Calculated properties

SCAN predicts that LiAgPb2Br6 (space group R3) (remark: doubtful: it includes the strain energy of another functional's geometry) has an energy of formation of -1.13 eV/atom.

PBEsol gives wurtzite magnesium selenide (space group P6_3mc) an energy of formation of -1.22 eV/atom. When MgSe (phase not stated) is measured, the formation enthalpy is -65.2 kcal/mol, or -1.41 eV/atom (298 K).